Calculated properties

[TASK on r2SCAN+rVV10 geometries] a shorted capacitor of polar (Pca21) Hf0.5Zr0.5O2 (111) between Ru(0001) electrodes, 6 cation planes thick, ordered alloy, hcp Ru strained to fit the film, abrupt single-domain model, polarization counted from cubic fluorite, with 1 O added for each outermost cation at its top interface (remark: not checked against measurements; such voltages were far off in lab checks, mostly with the wrong sign): built-in voltage (top electron barrier minus bottom, at zero displacement field) = 0.78 V
[RPBE on r2SCAN+rVV10 geometries] ferroelectric Pca2_1 Hf₀.₅Zr₀.₅O₂(001) film sandwiched between Mo(110) electrodes under short-circuit conditions, 8 cation planes thick, ordered alloy, bcc Mo strained to fit the film, abrupt single-domain model, polarization counted from cubic fluorite, with Y in place of all the outermost cations and 1/2 O removed for each outermost cation at its top interface (remark: not checked against measurements; such voltages were far off in lab checks, mostly with the wrong sign): built-in voltage (top electron barrier minus bottom, at zero displacement field) = 0.73 V
[LDA on r2SCAN+rVV10 geometries] ferroelectric Pca2_1 Hf₀.₅Zr₀.₅O₂(001) film sandwiched between W(110) electrodes under short-circuit conditions, 8 cation planes thick, ordered alloy, bcc W strained to fit the film, abrupt single-domain model, polarization counted from cubic fluorite, with 1/2 O removed for each outermost cation at its top interface (remark: not checked against measurements; such voltages were far off in lab checks, mostly with the wrong sign): built-in voltage (top electron barrier minus bottom, at zero displacement field) = -0.35 V
[PBEsol on r2SCAN+rVV10 geometries] w-Al₀.₆₇Sc₀.₃₃N(0001) capacitor (Al(111) electrodes, shorted, V = 0), 8 cation planes thick, ordered alloy with zigzag chains of the rarer cation, fcc Al strained to fit the film, abrupt single-domain model, with 1 N removed and 1 O added for each outermost cation at its top interface (remark: not checked against measurements; an electrode reconstructed; carriers spilled into the film in r2SCAN+rVV10, so barriers and fields reflect a pinned band edge, not the interface; such voltages were far off in lab checks, mostly with the wrong sign): built-in voltage (top electron barrier minus bottom, at zero displacement field) = -0.74 V